| Formula | Case | Method | Remark | Fermi level above the conduction band edge (undoped host with as many electrons in rigid bands) [eV] | Density of states at the Fermi level (undoped host with as many electrons in rigid bands) [per eV per cm³] |
|---|---|---|---|---|---|
| GaAs (F-43m) with Te on 6.25% of the As sites (1.4×10²¹ cm⁻³) | periodic array of neutral dopants, at the undoped r2SCAN lattice, no spin-orbit coupling | HSE06 on r²SCAN geometries | not checked against measurements | 0.851 | 7.5e+21 |
| GaAs (F-43m) with S on 6.25% of the As sites (1.4×10²¹ cm⁻³) | periodic array of neutral dopants, at the undoped r2SCAN lattice, no spin-orbit coupling | TASK on r²SCAN geometries | not checked against measurements | 0.816 | 6.2e+21 |